DFT results

Compound	System	Functional	Remark	Lu segregation energy relative to the film centre, negative when favourable [eV per Lu]
a free-standing (001) film of 6 cation layers cut from polar orthorhombic (Pca21) ZrO2	polar axis c, 1×2 cell, with 2 × (OH⁻ added on the positive face and H⁺ added on the negative face), doped with 2 Lu for Zr and 1 O vacancy per 53 Å² cell, dopants in the outermost cation layer at the polarization's negative face	r2SCAN on r2SCAN+rVV10 geometries	the same calculation in r2SCAN+rVV10 missed its lab check; the doped film is only metastable with the dopants in the middle; includes a rearrangement of a face with the dopants in the middle	-0.107
6-cation-layer rutile (P42/mnm) TiO₂(110) slab in vacuum	2×1 cell, bare, doped with 2 Lu for Ti and 1 O vacancy per 38 Å² cell, dopants in the outermost cation layer	LDA on r2SCAN+rVV10 geometries	the same calculation in r2SCAN+rVV10 missed its lab check	-0.587